rhombohedral ordered Mg₀.₂Zn₀.₈S (space group R3m) / PET-OMAD-S+D3(BJ) (machine-learned potential) / lowest ω_opt(Γ) (< 0 if imaginary) 40.94 cm⁻¹ / orientation-averaged phonon thermal conductivity at 300 K 19.18 W/m-K / in-plane (⊥ c) lattice thermal conductivity at 300 K 21.49 W/m-K / lattice thermal conductivity κ_L along c at 300 K 14.54 W/m-K / average lattice thermal conductivity of the isotopically pure crystal at 300 K 20.54 W/m-K
tetragonal ordered Zn₀.₂₅Hg₀.₇₅S (space group I4̄2m) / DFT (PBEsol) / V/N 23.6 A^3/atom
tetragonal Cs₄BaSr₃Bi₄ (space group I4̄2m), ε_biax = +1.6% in the (001) plane / TASK / calculated smallest valence-to-conduction band gap at the same k-point 2.566 eV
Heusler TiFe₂Ga / DFT (PBEsol) / DOS within ~0.4 eV of E_F 0.901 states/eV per atom / spin polarisation in the vicinity of the Fermi level -53.62 % / highest zone-center phonon frequency of the computed cell 303.4 cm⁻¹ / highest spin magnetic moment among all atomic sites 0.579 μB
tetragonal Ta₃CuZn₂ (space group P4/mmm) / DFT (PBEsol) / lowest ω_opt(Γ) (< 0 if imaginary) 79.14 cm⁻¹
tetragonal Mg₂PdSi₂ (space group P4/mbm) / mBEEF / V/N 16.4 A^3/atom
monoclinic MgZnGeSe₂S₂ (space group C2) / r2SCAN meta-GGA / total (electronic + ionic) dielectric constant 8.5
MgCrCl6 (space group R-3) / r2SCAN meta-GGA / V/N 21.4 A^3/atom
Ta2PtAl3 (space group P3m1) / SevenNet-0 (machine-learned potential) (remark: doubtful: it relaxed to a cell whose proportions differ from the given one's by over 8%) / lowest ω_opt(Γ) (< 0 if imaginary) 31.28 cm⁻¹
rhombohedral ZnTlAs₃O₆ (space group R3) / r2SCAN meta-GGA (remark: doubtful) / harmonic mean of the directional hole effective masses 1.151 m₀
hexagonal Rb₂Ag₂SeTe (space group P6̄m2), ε_biax = -3% in the (101̄0) plane / vdW-DF3-opt2 / calculated band gap 0.00 eV
rhombohedral CsRbSn₂O₃ (space group R3̄m), pressurized to 6 GPa / r2SCAN meta-GGA (remark: doubtful) / average high-frequency dielectric constant 5.135 / static refractive index n(0) averaged over directions 2.266
orthorhombic InB₄N₅ (space group Imm2) / DSH / calculated smallest valence-to-conduction band gap at the same k-point 4.133 eV
Ti4Co7Ni (space group P2/m), at 20 GPa / r2SCAN meta-GGA (remark: without LO-TO splitting) / top zone-centre optical mode 452 cm⁻¹
rhombohedral Sr₂Rh₃Mg (space group R3̄m) / r2SCAN meta-GGA (remark: doubtful: the average over energy may be far from the value at the Fermi level itself, and can even change the other way) / DOS within ~0.4 eV of E_F 0.828 states/eV per atom
orthorhombic KAg₂ (space group Imma) / r2SCAN meta-GGA / enthalpy of formation 0.08 eV/atom
orthorhombic Au₂In (space group Cmc2₁) / PET-OMat-S (machine-learned potential) (remark: doubtful: it relaxed to a cell whose proportions differ from the given one's by over 8%) / lowest ω_opt(Γ) (< 0 if imaginary) 20.69 cm⁻¹
BaPdS2O6 (space group C2/c) / vdW-DF3-opt2 (remark: doubtful) / average electron effective mass 2.81 m₀
tetragonal ordered Sn₀.₅Ge₀.₅As (space group I4̄2d) / HSE06 hybrid DFT / V/N 25.2 A^3/atom
tetragonal Ba₂Cu₂MnO₂Se₂ (space group I4/mmm) / PBEsol+SOC / DOS within ~0.2 eV of E_F 0.347 states/eV per atom / highest spin magnetic moment among all atomic sites 4.121 μB / highest atom-resolved orbital moment m_L in absolute value 0.003 μB
trigonal ordered Zn₀.₂₅Cd₀.₇₅As₂ (space group P3̄m1) / HSE06 hybrid DFT / DOS within ~0.4 eV of E_F 0.307 states/eV per atom / highest zone-center phonon frequency of the computed cell 217.0 cm⁻¹ / enthalpy of mixing ΔH_mix from the P3̄m1 end members CdAs₂ and ZnAs₂ 8.767 meV per atom
rhombohedral RbYTe₂ (space group R3m) / PET-OMat-S (machine-learned potential) / bulk modulus B_0 26 GPa
trigonal LuAlWO₆ (space group P312), in the LaAlWO₆ lattice / HSE06 hybrid DFT / calculated smallest valence-to-conduction band gap at the same k-point 4.578 eV
tetragonal Ta₃Nb₄ (space group I4/mmm) / PET-OMat-S (machine-learned potential) / lowest ω_opt(Γ) (< 0 if imaginary) 27.22 cm⁻¹
monoclinic PdTeSe₄ (space group C2/m) / DFT-LDA / DOS within ~0.2 eV of E_F 0.315 states/eV per atom
tetragonal Zr₂Pt₂AlSb (space group I4̄2d) / DFT (PBEsol) / calculated band gap 1.07 eV
tetragonal Rh₂GaB₂ (space group I4/mmm) / HSE06 hybrid DFT / lowest ω_opt(Γ) (< 0 if imaginary) 172.2 cm⁻¹
rock-salt GaTe, ε_biax = +2.25% in the (001) plane / DFT (PBEsol) / ρ 6.531 g cm⁻³ / mean nearest-neighbor separation 2.859 Å / shortest Ga nearest-neighbour distance 2.859 Å / distance from gallium to the furthest atom in its first coordination sphere 2.962 Å / out-of-plane strain normal to (001) -1.312 % [expt.: unstrained GaTe (monoclinic, C2/m): density = 5.44 g/cm³]
Ta3Ti5 (space group P4/mmm) / AM05 (remark: doubtful: it relaxed to a cell whose proportions differ from the given one's by over 8%) / V/N 16.8 A^3/atom
orthorhombic CdZn₃S₂Se₂ (space group Amm2) / r2SCAN meta-GGA / enthalpy of formation -0.86 eV/atom
Ba3InO (space group Pm-3m) / r2SCAN meta-GGA / DOS within ~0.2 eV of E_F 0.940 states/eV per atom / orientationally averaged unscreened plasma frequency 3.205 eV / ⟨ρλ⟩ (orientational average) 16.64 10⁻¹⁶ Ω m²
Cl3F (space group Cmc21), at 2 GPa / r2SCAN+D3(BJ) / lowest ω_opt(Γ) (< 0 if imaginary) -26.37 cm⁻¹